Computed values

TPSSh run on In2AlPAs2 [P3m1], Ge substituting for As (site 3 of 4), 1 in 16 (remark: doubtful: a missing or small moment may come from starting with too little spin, or none) finished: cell spin magnetic moment = 0.000 μB, maximum local spin moment = 0.000 μB
PBEsol+SOC run on tetradymite-type Sb2SeTe2 [R-3m], Fe substituting for Sb, 1 in 14 (remark: doubtful: the moment doesn't fit the electron count, so bands are partly filled on this k-mesh) finished: cell spin magnetic moment = 4.886 μB, maximum local spin moment = 3.368 μB, largest single-atom μ_orb (magnitude) = 0.110 μB
HSE06 run on In3Ga2AlP6 [Pm], point defect V_Ga× (site 2 of 2), 24-atom cell (remark: doubtful) finished: cell spin magnetic moment = 0.999 μB
MGGAC run on LiInPb2O6 [R3], neutral In-on-Pb antisite (site 2 of 2), 30-atom cell finished: cell spin magnetic moment = 0.931 μB, maximum local spin moment = 0.114 μB
r2SCAN run on Ca6GeO8 [Fm-3m], neutral Ge interstitial, 30-atom cell finished: cell spin magnetic moment = 0.000 μB, maximum local spin moment = 0.000 μB
PBEsol run on LiMnO2 [Fddd], point defect Mg_Li, 1 in 8 (remark: doubtful) finished: cell spin magnetic moment = 0.333 μB, maximum local spin moment = 3.439 μB
r2SCAN run on InGa2Al4N7 [R3m], point defect C_N (site 5 of 7), 1 in 21 (remark: doubtful: the moment doesn't fit the electron count, so bands are partly filled on this k-mesh) finished: cell spin magnetic moment = 0.750 μB, maximum local spin moment = 0.291 μB
r2SCAN run on CaPS3 [P21/c], I substituting for S (site 3 of 3), 1 in 24 finished: cell spin magnetic moment = 1 μB, maximum local spin moment = 0.231 μB
r²SCAN+D3(BJ)-ATM run on ordered In0.5Ga0.5F3 [P-31c], point defect V_In×, 48-atom cell finished: cell spin magnetic moment = 3 μB, maximum local spin moment = 0.480 μB
r2SCAN run on FrLiWO4 [I-4], point defect V_Li×, 28-atom cell finished: cell spin magnetic moment = 1 μB, maximum local spin moment = 0.088 μB
r2SCAN run on 2H-BaNiO3 [P63/mmc], Ca substituting for Ni, 1 in 6 finished: cell spin magnetic moment = 2 μB, maximum local spin moment = 0.181 μB
r2SCAN run on Al5P2Sb3 [Imm2], neutral Sb vacancy (site 1 of 2), 30-atom cell finished: cell spin magnetic moment = 1 μB, maximum local spin moment = 0.222 μB
r2SCAN run on Co2Pd3 [R-3m], point defect V_Co×, 35-atom cell finished: cell spin magnetic moment = 32.16 μB, maximum local spin moment = 2.180 μB
r2SCAN run on Ba5B4O10F2 [C2/c], Be substituting for B (site 2 of 2), 1 in 8 finished: cell spin magnetic moment = 1 μB, maximum local spin moment = 0.427 μB
DD-r²SCANH run on MgAl2O4 spinel [Fd-3m], point defect Cu_Mg, 12.5% Cu finished: cell spin magnetic moment = 1 μB
PBEsol run on rocksalt YN [Fm-3m], point defect Cr_Y, 1 in 16 (remark: doubtful: the moment doesn't fit the electron count, so bands are partly filled on this k-mesh) finished: cell spin magnetic moment = 2.797 μB, maximum local spin moment = 2.398 μB
WC run on Zr6CI12 [R-3], point defect V_I× (2-fold site), 38-atom cell finished: cell spin magnetic moment = 1 μB, maximum local spin moment = 0.473 μB
PBEsol run on CsInF3 [R-3], point defect O_F, 1 in 18 (remark: doubtful) finished: cell spin magnetic moment = 0.125 μB, maximum local spin moment = 0.023 μB
r2SCAN run on CdIn2S2Se2 [C2], Pb substituting for In (site 1 of 2), 1 in 10 finished: cell spin magnetic moment = 1 μB, maximum local spin moment = 0.173 μB
r2SCAN run on ordered CdSe0.75Te0.25 [Pc], point defect Sb_Se (site 1 of 3), 1 in 12 (remark: doubtful) finished: cell spin magnetic moment = 0.167 μB, maximum local spin moment = 0.042 μB
PBEsol run on Zn3S2Te [Cc], point defect As_S (site 1 of 2), 1 in 12 (remark: doubtful: the moment doesn't fit the electron count, so bands are partly filled on this k-mesh) finished: cell spin magnetic moment = 0.777 μB, maximum local spin moment = 0.124 μB
r2SCAN run on HfSn2GeO8 [P-4m2], N substituting for O (next to 1 Hf and 2 Sn), 1 in 16 finished: cell spin magnetic moment = 0.999 μB, maximum local spin moment = 0.597 μB
SOGGA11 run on RbAgZnSe2 [C2/m], point defect Ni_Ag, 1 in 6 finished: cell spin magnetic moment = 1 μB, maximum local spin moment = 0.757 μB
PBEsol run on YSeO3F [P21/c], Ga substituting for Se, 1 in 4 finished: cell spin magnetic moment = 1 μB, maximum local spin moment = 0.168 μB